Crystal	Symmetry	Theory	Remark	Result
Li4Mn(O2)3	R3c, #161	PBE0	-	cell volume per atom 9.6 Å^3/atom
NdCoGe	P4/nmm, #129	r2SCAN	4f moments left out	net magnetization 0.00 Bohr magnetons per atom